Simulation summary

Task: estimate the r2SCAN meta-GGA result for BaCuScS3 (barium copper scandium sulfide) (Cmcm, #63).
Answer: volume 21.4 Å³ per atom

Task: estimate the DFT (PBE) result for the Ba-Bi compound Ba2Bi3 (Fmmm, #69).
Answer: ΔEf -0.78 eV/atom

Task: estimate the r2SCAN+U result for Li2Lu2FeO5 (C2/m).
Answer: ρ_calc 7.50 g/cm3 and ΔE vs. competing phases 34 meV per atom

Task: estimate the a study of an altermagnet's splitting in HSE06 (with r2SCAN+U's k-mesh correction) result for CrF3 (Pnma) (remark: from a coarse k-mesh).
Answer: average altermagnetic spin splitting (HSE06) 0.011 eV

Task: estimate the r2SCAN meta-GGA result for ordered Sr0.75Ca0.25O (Pm-3m, #221).
Answer: ρ_calc 4.64 g/cm3, ΔE vs. competing phases 37 meV per atom and E_coh per atom 5.35 eV/atom

Q: What does r2SCAN+U+rVV10 give for CsNiWCl6 (cesium nickel tungsten chloride) (P312, #149)?
A: The ρ_calc is 3.63 g/cm3 and the ΔE vs. competing phases is 34 meV per atom.

Task: estimate the optB86b-vdW result for BiFHgOS (P4/nmm, #129).
Answer: ΔEf -1.15 eV/atom

Q: What does r2SCAN+U give for ordered Cs1.75Na1.25CeF6 (Cm, #8)?
A: The ρ_calc is 4.41 g/cm3 and the ΔE vs. competing phases is 29 meV per atom.

Q: What does r2SCAN+rVV10 give for IKO6Pb (P312, #149)?
A: The ρ_calc is 5.29 g/cm3, the ΔE vs. competing phases is 34 meV per atom and the E_coh per atom is 3.41 eV/atom.

Q: What does DFT (PBE) give for NaCrVF6 (P-31c)?
A: The ΔEf is -2.63 eV/atom.

Q: What does HSE06 hybrid DFT give for YRhTe (F-43m)?
A: The computed band gap Eg is 0.96 eV.

Task: estimate the r2SCAN meta-GGA result for half-Heusler yttrium platinum bismuthide.
Answer: energy released on N2 uptake 2.11 eV per molecule and N2 mass uptake (step 1) 2.4 %

Q: What does DFT (PBE) give for MgMoO4·H2O (P-1, #2)?
A: The computed band gap Eg is 4.04 eV.

Task: estimate the r2SCAN meta-GGA result for KAgBi2O4 (C2/m).
Answer: ρ_calc 6.61 g/cm3, ΔE vs. competing phases 29 meV per atom and E_coh per atom 3.61 eV/atom

Task: estimate the r2SCAN meta-GGA result for ScCu4B (R3m).
Answer: ρ_calc 7.26 g/cm3, ΔE vs. competing phases 236 meV per atom, E_coh per atom 4.37 eV/atom and electronic density of states at the Fermi level N(EF) 0.09 per eV per atom

Q: What does RPBE give for Ca2Be2ZrN4 (P21/c) (compare: mixture)?
A: The electronic band gap from the Hammer–Hansen–Nørskov (RPBE) functional is 1.23 eV.

Q: What does DFT (PBE) give for U2Ta3Si4 (P21/c)?
A: The volume is 17.8 Å³ per atom.

Task: estimate the r2SCAN meta-GGA result for the K-Pb compound K9Pb (P4/nmm, #129).
Answer: ρ_calc 1.32 g/cm3, ΔE vs. competing phases 70 meV per atom, E_coh per atom 1.05 eV/atom and electronic density of states at the Fermi level N(EF) 0.78 per eV per atom

Task: estimate the DFT (PBE) result for Rb8EuTe5 (I-4).
Answer: volume 53.2 Å³ per atom

Task: estimate the PBEsol+DMFT at 600 K, paramagnetic result for Lu2Cr2O7 (lutetium chromium oxide) (I41/a, #88) (double counting: following, kelvin: 600).
Answer: band gap of the paramagnetic state from DMFT 0.0 eV, max. long-lived local moment mz (DMFT, PM phase) 2.0 μ_B and maximum DMFT instantaneous local moment √⟨m_z²⟩ 2.34 μ_B

Task: estimate the r2SCAN+rVV10 result for CsRb3S2 (Pmc21).
Answer: ΔEf -1.25 eV/atom

Q: What does HSE06 hybrid DFT give for ordered Rb0.5Na2.5Bi (P3m1, #156)?
A: The computed band gap Eg is 0.10 eV.

Q: What does DFT (PBE) give for NaFe4Sb12 (sodium iron antimonide) (Im-3, #204)?
A: The ΔEf is -0.07 eV/atom.

Task: estimate the r2SCAN meta-GGA result for SrCa2TeO6 (Pc).
Answer: ΔEf -2.61 eV/atom